First-principles data

amorphous Ga2O3, defect-free, quenched sample 8 | HSE06 ΔSCF on r2SCAN geometries (remark: such values missed their lab check; a learned potential made the glass) | offset of the mean oxygen 1s minus gallium 2p binding-energy difference from the crystalline beta-Ga$_2$O$_3$ value -0.12 eV